Compound  Space group  Case  Theory  Volume change [%]
barium zincate  No. 166  at 3 GPa  PBEsol  -5.130
In3NPAs  P3m1  at 1 GPa  r²SCAN  -1.306
SnGe2Sb2Te6  No. 160  at 4 GPa  r2SCAN+rVV10  -8.795
Al5AsSb4  No. 160  at 2 GPa  r²SCAN  -3.138
Ba2SeH2  No. 164  at 2 GPa  r²SCAN  -5.376
Mg2SeTe  No. 166  at 4 GPa  r²SCAN  -5.934
Mg2HgZn2Te5  No. 160  at 0.5 GPa  HSE06  -1.178
TiSiC2  No. 186  at 20 GPa  r²SCAN  -8.672